Simulation summary

Calculations on a neutral Ru vacancy in CaNiRuGe2 (I-4m2) with r2SCAN meta-GGA yield a vacancy-induced change in total magnetic moment of 0.00 μB.
With r2SCAN meta-GGA, we obtain for a neutral strontium monovacancy (V_Sr) in Rh2Sr2Sb (C2/c, monoclinic) a vacancy-induced change in total magnetic moment of 0.00 μB.
With r²SCAN+rVV10, we obtain for a neutral zinc monovacancy (V_Zn) in BeZn2O3 (Imm2, orthorhombic) a vacancy-induced change in total magnetic moment of 1.86 μB.
With r2SCAN meta-GGA, we obtain for a neutral selenium monovacancy (V_Se) in AuY5Se4 (I4/m, tetragonal) a vacancy-induced change in total magnetic moment of 0.00 μB.
With r²SCAN+D4, we obtain for a neutral tellurium monovacancy (V_Te) in GeTe (Pnma, orthorhombic) a vacancy-induced change in total magnetic moment of 0.00 μB.
With r2SCAN meta-GGA, we obtain for a neutral oxygen monovacancy (V_O) in tetragonal HfSrO3 (I4/mcm, tetragonal) a vacancy-induced change in total magnetic moment of 0.00 μB.
Calculations on a neutral oxygen monovacancy (V_O) in AlGaZnO4 (Imma, orthorhombic) with r2SCAN meta-GGA yield a vacancy-induced change in total magnetic moment of 0.00 μB.
With r²SCAN+U, we obtain for a neutral oxygen monovacancy (V_O) in CrTm3O6 (R-3, rhombohedral) (remark: 4f moments left out) a vacancy-induced change in total magnetic moment of 0.00 μB.
Calculations on a neutral iron monovacancy (V_Fe) in FeSbTe (P2_1/c, monoclinic) with r2SCAN meta-GGA yield a vacancy-induced change in total magnetic moment of 1.53 μB.
With r²SCAN+rVV10, we obtain for a neutral silver monovacancy (V_Ag) in SnHgAg2Se4 (I-4, tetragonal) a vacancy-induced change in total magnetic moment of 0.00 μB.
With r²SCAN+U, we obtain for a neutral vanadium monovacancy (v_V) in alpha-VNaO3 a vacancy-induced change in total magnetic moment of 1 μB.
Calculations on a neutral S vacancy in Rb2CuTaS4 (Fddd) with r2SCAN meta-GGA yield a vacancy-induced change in total magnetic moment of 0.00 μB.
With r²SCAN+rVV10, we obtain for a neutral S vacancy in Cu2CdSiTe2S2 (C2) a vacancy-induced change in total magnetic moment of 0.00 μB.
With HSE06 hybrid DFT, we obtain for a neutral sulfur monovacancy (V_S) in wurtz-stannite HgAg2GeS4 (Pmn2_1, orthorhombic) a vacancy-induced change in total magnetic moment of 0.00 μB.
With DFT (PBEsol), we obtain for a neutral N vacancy in Mo3Co3N (Fd-3m) a vacancy-induced change in total magnetic moment of -3.14 μB.
Calculations on a neutral nitrogen monovacancy (V_N) in InHf2N (P6_3/mmc, hexagonal) with DFT-LDA yield a vacancy-induced change in total magnetic moment of 0.00 μB.
With r2SCAN meta-GGA, we obtain for a neutral yttrium monovacancy (V_Y) in YGd3O6 (Ia-3, cubic) a vacancy-induced change in total magnetic moment of 1 μB.
With r2SCAN meta-GGA, we obtain for a neutral cadmium monovacancy (V_Cd) in Cd2Rb2O3 (P2_1/c, monoclinic) a vacancy-induced change in total magnetic moment of 0.00 μB.
With r²SCAN+U, we obtain for a neutral oxygen monovacancy (V_O) in Fe5Ni2Li5O12 (Cm, monoclinic) a vacancy-induced change in total magnetic moment of 0.00 μB.
With r2SCAN meta-GGA, we obtain for a neutral Pt vacancy in Y4Pt3Si (Pmm2) a vacancy-induced change in total magnetic moment of 0.00 μB.
With r2SCAN meta-GGA, we obtain for a neutral magnesium monovacancy (V_Mg) in InAu6Mg3 (P2_1/m, monoclinic) a vacancy-induced change in total magnetic moment of 0.00 μB.
Calculations on a neutral barium monovacancy (V_Ba) in Ba2P2S6 (P2_1/c, monoclinic) with r2SCAN meta-GGA yield a vacancy-induced change in total magnetic moment of 0.00 μB.
Calculations on a neutral selenium monovacancy (V_Se) in Bi4Rb2Se7 (P2_1/m, monoclinic) with r²SCAN+rVV10 yield a vacancy-induced change in total magnetic moment of 0.00 μB.
With r2SCAN meta-GGA, we obtain for a neutral scandium monovacancy (V_Sc) in In3AgSc4 (P4/mmm, tetragonal) a vacancy-induced change in total magnetic moment of 1.32 μB.